Calculated properties

- LiMg4InS6 (C2/m): HSE total magnetic moment per atom 0.0 Bohr magnetons per atom
- Ir₁₀Au₁₆Be₁₄Zn₄Al (No. 87): r²SCAN total magnetic moment per atom 0.0 Bohr magnetons per atom
- NbGaGe (No. 43): r²SCAN total magnetic moment per atom 0.0 Bohr magnetons per atom
- Sc16O15 (R-3m): r²SCAN+rVV10 total magnetic moment per atom 0.0 Bohr magnetons per atom
- Sr3Al2N4 (Pnna): r²SCAN+rVV10 total magnetic moment per atom 0.0 Bohr magnetons per atom
- Cs₂Li₂SeS (No. 129): HSE total magnetic moment per atom 0.0 Bohr magnetons per atom
- Y₃W₂SbO₁₂ (No. 7): r²SCAN total magnetic moment per atom 0.0 Bohr magnetons per atom
- BaCu₂TeSe (No. 62): HSE06+D3 total magnetic moment per atom 0.0 Bohr magnetons per atom
- Pd₅Be₄P (No. 65): r²SCAN total magnetic moment per atom 0.0 Bohr magnetons per atom
- LaWO₄I (No. 7): r²SCAN+U total magnetic moment per atom 0.0 Bohr magnetons per atom
- CaNi12Ge3As4 (P-6): GGA-PBEsol total magnetic moment per atom 0.0 Bohr magnetons per atom
- Ta₅SeS₂ (No. 129): r²SCAN+D4 total magnetic moment per atom 0.0 Bohr magnetons per atom
- RbAu (No. 63): HSE06+D3 total magnetic moment per atom 0.0 Bohr magnetons per atom
- Ti9W2O24 (C222): r²SCAN+U total magnetic moment per atom 0.0 Bohr magnetons per atom
- Ti₃Te₂S₄ (No. 164): r²SCAN+rVV10 total magnetic moment per atom 0.0 Bohr magnetons per atom
- Sr₂CaBN₃ (No. 123): r²SCAN total magnetic moment per atom 0.0 Bohr magnetons per atom